Calculated properties

Cu<sub>2</sub>Ni<sub>3</sub>Sn<sub>2</sub> (space group Cm), (010) surface plane, 5.8 Å thick film / r2SCAN / average distance from each atom to its closest neighbor: 2.453 Å / geometric slab thickness excluding atomic radii: 4.376 Å / minimum nearest-neighbour distance: 2.344 Å
SrAgP (space group P6<sub>3</sub>/mmc), Ge substitutional on P (GeP), on 1 of 8 sublattice sites / r²SCAN+D3(BJ) (remark: doubtful: the moment doesn't fit the electron count, so bands are partly filled on this k-mesh) / total spin magnetic moment of the cell: 0.551 Bohr magnetons / largest local spin magnetic moment μ<sub>spin</sub>: 0.089 Bohr magnetons
In<sub>3</sub>GaAl<sub>2</sub>N<sub>6</sub> (space group C2) / PBEsol / E<sub>f</sub>: -0.54 eV per atom
CdGaSbTe (space group R3m), (11-20) surface, 8.8 Å film / PBEsol / theoretical E<sub>g</sub>^dir: 1.202 eV